First-principles data

Within DFT (r2SCAN), N$_{40}$PdTi$_{39}$ [No. 8] is found to have a magnetic moment of 0.0 Bohr magnetons per atom. Bi$_{2}$O$_{7}$Se$_{2}$ [No. 2] was studied in HSE06+D3, where its magnetic moment equals 0.0 Bohr magnetons per atom.